Calculated properties

formula; space group; theory; result
trigonal PbCdS2; P3m1, #156; r²SCAN; volume 30.0 Å³ per atom
orthorhombic FeRhPtAl; Pmmm, #47; PET-OMat-S (machine-learned potential); lowest optical phonon at the zone centre (negative if imaginary) 93.37 cm⁻¹